* bare Rh(111), N atom (bonded to H and 2 C, and to Rh of the surface) of intact adsorbed HNEt2, coverage 1.01 per nm²: r2SCAN ΔSCF on r2SCAN+rVV10 geometries (remark: its lab check passed, but had no case like this) N 1s core-level binding energy (CLBE, Fermi-level reference, aligned to one measured peak) 399.63 eV